DFT results

PBEsol run on alpha-cristobalite SiO2 (101) surface carrying 4.9 × 10¹⁴ single silanols/cm², band of the rock of CH3 bonded to N (mixed with the rock of CH3 bonded to C; the lower in wavenumber of 2 such; 2 modes per cell) at the reacting site before the step O-Hf(NEtMe)(OH)2* + H2O → O-Hf(OH)3* + HNEtMe (earlier: Hf(NEtMe)4 binds at O-H and loses NEtMe as HNEtMe, then H2O replaces the grafted group's NEtMe with OH, releasing HNEtMe (twice)), computational cell 1.6 nm² in area (remark: such values missed their lab check in r2SCAN+rVV10) finished: harmonic wavenumber (intensity-weighted mean) = 1063 cm-1
rev-vdW-DF2 run on β-Si3N4(0001) with surface densities of 6.0 nm⁻² for NH2 and 6.0 nm⁻² for NH, band of the twist of NH2 bonded to Hf and Si (the higher in wavenumber of 2 such; one mode per cell) at the reacting site after the step N-H* + N-HfCl3* → (N)2HfCl2* + HCl (earlier: HfCl4 binds at N-H and loses Cl as HCl), computational cell 1.5 nm² in area (remark: such values missed their lab check in r2SCAN+rVV10; the product may have lower forms) finished: harmonic wavenumber = 918 cm-1